compound & space group & system & functional & remark & result & experiment \\
\hline
ReO + H⁻ channel of DEA to gaseous Re(O)H & - & - & PBE0-D3(BJ)//ωB97X-D3(BJ) & not checked against measurements; a ground state's spin is unsure; lacks the spin-orbit correction & thermochemical threshold energy at 0 K 2.51 eV & - \\
a-InGaZnO$_{4}$ with a surface OH coverage of 6.9 per nm² & - & reaction O-H* + Ru(tmm)(CO)3 → O-Ru(CO)3(tmm·H)* (Ru(tmm)(CO)3 = tricarbonyl(trimethylenemethane)ruthenium) at a full inhibitor layer of (dimethylamino)trimethylsilane (bound by SiMe3(NMe2) + H* → SiC3H9* + C2H7N; 3.4 per nm²), less one molecule per cell,, lateral cell area: 1.16 nm² & r2SCAN+rVV10 & not checked against measurements; one patch of a glass that a learned potential made; the slab has a lower form & reaction energy (from the separated reactants to the adsorbed products) 1.19 eV & - \\
gas-phase reaction Ti(C5Me5)(OMe)3 + HF → Ti(C5Me5)F(OMe)2 + MeOH & - & - & ωB97M(2)//PBE0-D3(BJ) & not checked against measurements; the reactants first form a complex; the barrier from the reactants' complex may be much higher & activation enthalpy at 298 K (one step, from separated reactants) -26.6 kJ/mol & - \\
diamond cubic Si & Fd-3m, cubic & Sc interstitial (Sc$_\text{i}$), spin-polarized, total moment 2 μB at charge state +1 and 3 μB at charge state 0 & HSE06 & the spin is unsure & transition level above valence band (+1/0) 0.93 eV; transition level below conduction band (+1/0) 0.21 eV & Si (Fd-3m): defect level below the conduction band 0.21 eV (for Sc, donor, interstitial, DLTS) \\
a-InGaO (In:Ga = 1:1) & - & O atom (of a hydroxyl; neighbours Ga at 1.89 Å (which has 4 O), In at 2.30 Å (6 O), In at 2.46 Å (5 O); H at 0.980 Å; 0.98 Å from the defect) at interstitial H (charge -1; as a hydroxyl; nearest metals Ga at 2.4 Å, In at 2.6 Å, In at 2.7 Å, Ga at 2.8 Å and Ga at 2.9 Å) & HSE06 ΔSCF on r2SCAN geometries & a learned potential made the glass; the structure isn't a minimum in HSE06; metals trap two of the electrons, and in HSE06 such forms are almost never as stable as charge +1; includes a lasting rearrangement of the glass; without the cell's charged background, about 0.2 eV higher per unit of positive charge & core-level O 1s binding-energy shift (relative to its element's mean in the defect-free film) 2.24 eV & - \\
a-Si$_{3}$N$_{4}$ with 4.3 NH$_{2}$/nm² and 4.3 NH/nm² & - & reaction N-H* + TaCl5 → N-TaCl4* + HCl, lateral cell area 1.16 nm², under 10 Pa of gas & transition-state theory on HSE06-D3(BJ)//r2SCAN+rVV10 & r2SCAN+rVV10 missed its lab check on sticking probabilities; includes a surface proton's move; its edge-sharing tetrahedra may be unusually reactive; one patch of a glass that a learned potential made; the adsorbed by-product has given its proton to another atom; the slab has a lower form & log10 of the net rate per site in s⁻¹, ignoring competing reactions (150 °C) 1.1; log10 of the net rate per site in s⁻¹, ignoring competing reactions (250 °C) 3.3; log10 of the net rate per site in s⁻¹, ignoring competing reactions (350 °C) 4.0; log10 of the net rate per site in s⁻¹, ignoring competing reactions (450 °C) 4.0 & - \\
alpha-SnO & P4/nmm & Li on Sn's site & DD-RSH-CAM & - & distance from the Li atom to its nearest neighbour, O (charge -1) 2.01 Å; displacement of the Li atom from the lattice site (charge -1) 0.71 Å & - \\
restructured a-HfO$_{2}$ with F after adsorption of 0.8 HF molecules per nm² & - & lateral cell area of 1.20 nm² & RPBE//r2SCAN+rVV10 & one patch of a glass that a learned potential made & shift of the vacuum level from the unmodified surface (against the potential deep in the slab) -0.24 eV & - \\